Simulation summary

Ca(001) on Nb-ended Nb2AlC(0001) (211 MAX structure)
functional: r2SCAN+rVV10
work of separation: 2.06 J/m²
work of adhesion (at most twice the metal's surface energy): 1.10 J/m²
contact angle: 0 degrees
spacing: 2.84 Å

cubic ZnTe(110) deposited on tetragonal Pb2ZrTiO6(110) [perovskite (100)]
functional: r2SCAN+rVV10
work of separation: 0.485 J/m²
shortest distance across: 1.97 Å
interface dipole: 0.816 eV

cubic Na(110) deposited on tetragonal ZrH2(112), lattice match 4
functional: r2SCAN+rVV10
work of separation: 0.995 J/m²
shortest distance across: 2.29 Å
contact potential: -0.260 eV

film of Ir(001) on LaPO4(010)
functional: r2SCAN+rVV10
remark: this method failed a lab check: a work of adhesion's change between two substrates
work of separation: 0.910 J/m²
work of adhesion (at most twice the metal's surface energy): 0.906 J/m²
contact angle: 138 degrees

tetragonal Ta3B2(100) deposited on monoclinic Nb6C5(11-1)
functional: r2SCAN+rVV10
work of separation: 4.26 J/m²
shortest distance across: 2.07 Å
contact potential: -0.193 eV

trigonal CaZn2P2(0001) deposited on cubic Si(110), lattice match 4
functional: r2SCAN+rVV10
work of separation: 1.14 J/m²
shortest distance across: 2.31 Å
interface dipole: -0.620 eV

monoclinic V2Se9(110) deposited on cubic AlAs(110)
functional: r2SCAN+rVV10
work of separation: 0.528 J/m²
shortest distance across: 2.39 Å
interface dipole: -0.212 eV

cubic Al(110) deposited on cubic BeS(110)
functional: r2SCAN+rVV10
remark: this method failed a lab check: work of separation
work of separation: 0.503 J/m²

P42/mnm Ti2N(110) on Fm-3m TaN(100), fit 2
functional: r2SCAN+rVV10
work of separation: 4.04 J/m²
shortest distance across: 1.96 Å
contact potential: 0.155 eV

Pnma SrV2O6(100) on P-3m1 SnS2(0001)
functional: r2SCAN+rVV10
work of separation: 0.122 J/m²
shortest distance across: 3.06 Å
interface dipole: -0.133 eV

cubic ZrMo2(100) deposited on trigonal Ag2BaS2(0001)
functional: r2SCAN+rVV10
remark: this method failed a lab check: work of separation
work of separation: 2.73 J/m²

P-4m2 InGaSb2(112) [zincblende (110)] on Ia-3 Gd2O3(110)
functional: r2SCAN+rVV10
work of separation: 0.546 J/m²
shortest distance across: 2.12 Å
interface dipole: 1.18 eV

monoclinic Y2MoO6(100) deposited on hexagonal ZnO(11-20)
functional: r2SCAN+rVV10
work of separation: 1.68 J/m²
shortest distance across: 1.91 Å
interface dipole: -0.329 eV

cubic TmAu(111) deposited on rhombohedral Sb(0001)
functional: r2SCAN+rVV10
work of separation: 1.94 J/m²
shortest distance across: 2.95 Å
contact potential: -1.53 eV

film of Bi(0001) on KCl(110)
functional: r2SCAN+rVV10
remark: this method failed a lab check: a work of adhesion's change between two substrates
work of separation: 0.190 J/m²
work of adhesion (at most twice the metal's surface energy): 0.195 J/m²
contact angle: 112 degrees

I4/mmm TiAl3(101) on P63mc CdS(10-10), fit 2
functional: r2SCAN+rVV10
remark: this method failed a lab check: work of separation
work of separation: 1.47 J/m²